Simulation summary

When Al4Ga2InN7 (R3m) is calculated with HSE06, the calculated bandgap energy is 2.49 eV.

We ran MACE-MPA-0 (machine-learned potential) on CaZnTi4O8 (Amm2) and found that its frequency of the lowest Γ-point optical mode (negative values denote imaginary frequencies) is 28.42 cm^-1.

We ran rev-vdW-DF2 on CdCl2-type CoCl2 and found that its c44 is 6.40 GPa, its largest local magnetic moment (spin contribution) is 2.481 μ_B and its Poisson's ratio νH in the Hill approximation is 0.320. Measurements on it find an ordered moment of 3 μB (rhombohedral, for Co, neutron diffraction).

We ran HSE06+D3 on LuClAt2 (R3m) and found that its calculated bandgap energy is 2.79 eV.